Calculated properties

uncovered (111) face of In2O3 in its bixbyite form, surface O atom (bonded to 3 In, and to Cl of the adsorbate; 0.1 Å above the adsorbate-free surface's top heavy atom) beside reacted Cl2 (split into Cl (on O) and Cl (on In)), 0.56 nm⁻² coverage | r2SCAN+rVV10 (remark: other products may be lower) | shortest O–In bond length: 2.31 angstrom | length of the longest oxygen–indium bond: 2.36 angstrom | oxygen–chlorine bond distance to the adsorbate: 1.70 angstrom